According to DFT-r2SCAN, YAuSe2 (Ima2) has a minimum Au–Se interatomic distance of 2.50 Å and a minimum Y–Se interatomic distance of 2.81 Å.